Simulation summary

transition-state theory on r2SCAN+rVV10 (no better than guessing on published processes) predicts that the initial uptake of tetrakis(ethylmethylamido)hafnium with no inhibitor on Mo(110) with 0.5 ML O in threefold hollows (2×1) versus amorphous SiO2 with 4.1 OH per nm² (p_precursor = 10 Pa) (remark: this method missed its lab check on sticking probabilities; first steps on ideal surfaces, not a film's selectivity; one patch of a glass that a learned potential made; the slab has a lower form; this approach missed its lab check on selectivity; uptake on O-covered Mo may be too high; uptake on SiO2 may be too high) has a log10 of the uptake rate on O-covered Mo over that on SiO2 at 150 °C of 0.0, a log10 of the uptake rate on O-covered Mo over that on SiO2 at 250 °C of 0.0 and a log10 of the uptake rate on O-covered Mo over that on SiO2 at 350 °C of 0.0.